First-principles data

formula; case; method; remark; result
gas-phase reaction Ru(dmbd)(CO)2 + SiH3NHSiH3 → RuH(N(SiH3)2)(dmbd)(CO)2; "second reactant: a molecular model of an imide bridge; surface modeled: silicon nitride; dmbd: 2,3-dimethylbutadiene"; ωB97X-D3(BJ); the new group bends back onto the metal, which a surface may not allow; Hirshfeld charge on the Ru in the product 0.30 e
gas-phase reaction Ru(chd)(CO)2 + Si(NH2)4 → RuH(NHSi(NH2)3)(chd)(CO)2; "second reactant: a molecular model of an amino group; surface modeled: silicon nitride; chd: 1,3-cyclohexadiene"; ωB97X-D3(BJ); "a species has a lower, rearranged form; the path may end in a higher isomer of the product"; Hirshfeld charge on the Ru in the product 0.37 e
gas-phase reaction Ru(dmbd)(CO)2 + Si(NH2)4 → RuH(NHSi(NH2)3)(dmbd)(CO)2; "second reactant: a molecular model of an amino group; surface modeled: silicon nitride; dmbd: 2,3-dimethylbutadiene"; ωB97X-D3(BJ); "the new group bends back onto the metal, which a surface may not allow; the path may end in a higher isomer of the product"; Hirshfeld charge on the Ru in the product 0.32 e
gas-phase reaction RuO4 + Si(OH)3(Si(OH)3) → RuO2(OSi(OH)3)2; "second reactant: a molecular model of an oxygen vacancy, which is an Si-Si bond; surface modeled: silica"; ωB97X-D3(BJ); -; "Hirshfeld charge on the Ru in the product 0.93 e; Hirshfeld charge on the Si at the reaction site in the product 0.55 e"
gas-phase reaction Ru(C2H5)Cp(CO)2 + cyclo[OSiH2OSiH2] → Ru(OSiH2OSiH2CH2CH3)Cp(CO)2; "second reactant: a molecular model of a siloxane ring of two Si; surface modeled: silica"; ωB97X-D3(BJ); -; "Hirshfeld charge on the Ru in the product 0.40 e; Hirshfeld charge on the Si at the reaction site in the product 0.39 e"
gas-phase reaction Ru(C2H5)Cp(CO) + Si(OH)3(Si(OH)3) → Ru(Si(OH)3)2(C2H5)Cp(CO); "second reactant: a molecular model of an oxygen vacancy, which is an Si-Si bond; surface modeled: silica"; ωB97X-D3(BJ); -; Hirshfeld charge on the Ru in the product 0.26 e
formation of RuH(CH3O)(CO)3 from Ru(CO)3 and CH3OH by gas-phase oxidative addition; -; ωB97X-D3(BJ); -; Hirshfeld charge on the Ru in the product 0.30 e
the gas-phase oxidative addition Ru(CH2CHCHCH2)(CO)2 + SiH2Cl2 → Ru(CH2CHCHCH2)(SiH2Cl)Cl(CO)2; -; ωB97X-D3(BJ); -; Hirshfeld charge on the Ru in the product 0.29 e
the gas-phase oxidative addition Ru(PhEt) + Si2H6 → Ru(PhEt)(SiH3)2; PhEt: ethylbenzene; ωB97X-D3(BJ); "a species has a lower, rearranged form; the bond is only partly broken in the product; a species is a high-lying triplet, not what would really form"; Hirshfeld charge on the Ru in the product 0.17 e
gas-phase reaction Ru(chd)(CO)2 + Si(NH2)(OSiH3)3 → RuH(NHSi(OSiH3)3)(chd)(CO)2; "second reactant: a molecular model of an amino group on oxide; surface modeled: silicon oxynitride; chd: 1,3-cyclohexadiene"; ωB97X-D3(BJ); "a species has a lower, rearranged form; the path may end in a higher isomer of the product"; Hirshfeld charge on the Ru in the product 0.37 e
formation of RuH(NH2)(CO)3 from Ru(CO)3 and NH3 by gas-phase oxidative addition; -; ωB97X-D3(BJ); -; Hirshfeld charge on the Ru in the product 0.25 e
the gas-phase reaction Ru(chd)(CO)2 + Si(OH)(NH2)3 → RuH(OSi(NH2)3)(chd)(CO)2; "second reactant: a molecular model of a silanol on nitride; surface modeled: silicon nitride; chd: 1,3-cyclohexadiene"; ωB97X-D3(BJ); the new group bends back onto the metal, which a surface may not allow; Hirshfeld charge on the Ru in the product 0.34 e